First-principles data

| Crystal | Case | Method | Remark | Arrhenius activation energy of desorption of the gaseous product (250 °C) [eV] | Log10 of the rate constant of desorption of the gaseous product in s⁻¹ (250 °C) |
|---|---|---|---|---|---|
| amorphous SiO2 with 4.1×10¹⁴ OH/cm² | reaction O-H* + Ru(EtCp)2 → O-Ru(EtCp)* + EtCpH (Ru(EtCp)2 = bis(ethylcyclopentadienyl)ruthenium) at a full inhibitor layer of (3-aminopropyl)triethoxysilane (bound by APTES + H* → SiC7H18NO2* + C2H6O; 1.4 per nm²), in-plane cell area 1.45 nm², pressure of the gas 10 Pa | transition-state theory on optB88-vdW//r²SCAN+rVV10 | not checked against measurements; one patch of a glass that a learned potential made; the separated products may be too high; the slab has a lower form; with estimated vibrations | 0.67 | 11.3 |
| amorphous Al2O3 with 7.2 OH per nm² | reaction O-H* + Mo(NMe2)4 → O-Mo(NMe2)3* + HNMe2 (Mo(NMe2)4 = tetrakis(dimethylamido)molybdenum) at a full inhibitor layer of bis(dimethylamino)dimethylsilane (bound by SiMe2(NMe2)2 + H* → SiC4H12N* + C2H7N; 1.8 per nm²), less one molecule per cell,, 1.11 nm² cell, gas at 10 Pa | transition-state theory on optB88-vdW//r²SCAN+rVV10 | not checked against measurements; its electronic state is in doubt; one patch of a glass that a learned potential made; the slab has a lower form; with estimated vibrations | 0.93 | 9.8 |
| amorphous Si3N4 with surface densities of 4.3 NH2 and 4.3 NH per nm² | reaction [CHO2]* + HfCl4 → Cl* + [CHO2]HfCl3 at a full inhibitor layer of HCOOH (bound by HCOOH + NH2* → CHO2* + NH3; 4.3 per nm²), less one molecule per cell,, in-plane cell area 1.16 nm², pressure of the gas 10 Pa | transition-state theory on HSE06-D3(BJ)//r²SCAN+rVV10 | not checked against measurements; its edge-sharing tetrahedra may be unusually reactive; one patch of a glass that a learned potential made; the slab has a lower form; with estimated vibrations | 1.31 | 6.2 |